Calculated properties

optPBE-vdW gives Y$_4$ZnC$_2$Bi (#187) (remark: doubtful: it includes the strain energy of another functional's geometry) a formation energy of -0.53 eV/atom.
HSEsol predicts that intermetallic Au$_4$Ag$_3$In$_2$ (#12) has a density of states within about 0.2 eV of the Fermi level of 0.246 states/eV per atom.
r²SCAN+SOC gives Bi replacing Sn in intermetallic SrMg$_6$Sn$_2$ (#123) (on 1 of 8 sublattice sites) (remark: doubtful) a density of states within about 0.4 eV of the Fermi level of 0.337 states/eV per atom.
HISS predicts that the (110) facet of intermetallic Ti$_5$Rh$_4$Pt (#123) (thickness t = 8.2 Å) has a work function of 4.34 eV.
HSE06 gives intermetallic Fe$_5$MnCoNi$_5$ (#8) a theoretical band gap of 0.00 eV.
PET-OMat-S (machine-learned potential) gives the (11$\bar{2}$0) facet of intermetallic Sc$_4$Pd$_2$NiZn (#166) (thickness t = 11.5 Å) a surface energy of 1.09 J/m2.
HSE12s predicts that the (110) facet of vanadium phosphide V$_3$P (#82) (thickness t = 13.1 Å) has a theoretical band gap of 0.00 eV.
PET-OMAD-S+D3(BJ) (machine-learned potential) predicts that AgAl3In2Se8 (P-4) has a formation energy of -0.57 eV/atom.